Calculations on Ga5P3Se3 in Cc, No. 9 with DD-RSH-CAM with spin-orbit coupling yield a theoretical band gap of 2.30 eV.

Calculations on BaNb4O6 in P4/mmm, No. 123 with linear response in r²SCAN yield an electron-phonon coupling λ in r2SCAN, with any correction for spin-orbit coupling of 0.26.

With r²SCAN+rVV10 with the gap of HSE06, with independent particles, we obtain for K2Ga3 in I4/mmm, No. 139 a highest principal long-wave refractive index of 3.99 and an energy of the single oscillator that stands for its dispersion of 2.3 eV.

Calculations on LiAlSi in F-43m, No. 216 with r²SCAN, quasi-harmonic to first order yield a mean linear thermal expansion at 300 K by r2SCAN of 11.76 10⁻⁶/K, a mean linear thermal expansion from 300 to 1000 K by r2SCAN of 13.5 10⁻⁶/K, a mean Grüneisen parameter at 300 K by r2SCAN of 1.15 and a thermal pressure coefficient at 300 K by r2SCAN of 2.29 MPa/K.

Calculations on Sc4Pd2In5 in P2/m, No. 10 with anisotropic Eliashberg theory in r²SCAN yield a superconducting temperature by anisotropic Eliashberg theory in r2SCAN, with any correction for spin-orbit coupling of 1.7 K.

Calculations on Ta3B2 in P4/mbm, No. 127 with DFT (r2SCAN) yield a bulk modulus of 273 GPa.

Calculations on Pd7InAs2 in I4/mmm with DFT (r2SCAN) yield a bulk modulus of 154 GPa.

Calculations on orthorhombic perovskite ScAlO3 with HSE06, on the structure from r²SCAN, of the electrons alone, at long wavelengths yield a birefringence in HSE06 of 0.046 and a refractive index in HSE06 of 1.970.

With r²SCAN+rVV10, we obtain for ZnScGaO4 in R3m, No. 160 a theoretical band gap of 2.92 eV.

With DFT (r2SCAN), we obtain for ZnCN2 in I-42d a lattice thermal conductivity in its best direction at 300 K by the Boltzmann equation in r2SCAN of 7.11 W/(m K) and a rise in the lattice thermal conductivity in r2SCAN at 300 K with one isotope of each element of 1.3 %.

With r²SCANh, we obtain for Ba2Nb2TeO10 in Pbca a formation energy of -2.69 eV/atom.

With hybrid DFT (HSE06), we obtain for MgBeGe2P4 in I-4, No. 82 a volume of 19.7 Å³/atom.

With r²SCAN+rVV10, we obtain for Cs12S3I5 in P-1, No. 2 a formation energy of -1.38 eV/atom.

Calculations on tetragonal Sr2CaWO6 with DFT (r2SCAN) yield a formation energy of -3.05 eV/atom.

With r²SCAN+rVV10, we obtain for struvite-type TlMgPO4·6H2O a formation energy of -1.47 eV/atom.

With Boltzmann equation in r²SCAN, with Cd's mass set to 24.3, we obtain for CdPt3O6 in Cmmm, No. 65 (temperature: 300, mass of: Cd, mass: 24.3) a mean lattice thermal conductivity at 300 K by the Boltzmann equation in r2SCAN, with one element's mass changed of 49.57 W/(m K), a lattice thermal conductivity in its best direction at 300 K by the Boltzmann equation in r2SCAN, with one element's mass changed of 60.72 W/(m K), a lattice thermal conductivity in its worst direction at 300 K by the Boltzmann equation in r2SCAN, with one element's mass changed of 38.14 W/(m K), a ratio of the best direction's lattice thermal conductivity to the worst's at 300 K by the Boltzmann equation in r2SCAN, with one element's mass changed of 1.59, a mean lattice thermal conductivity with one isotope of each element at 300 K by the Boltzmann equation in r2SCAN, with one element's mass changed of 50.28 W/(m K) and a mean width of the phonons, as a share of their frequency, at 300 K by the Boltzmann equation in r2SCAN, with one element's mass changed of 0.52 %.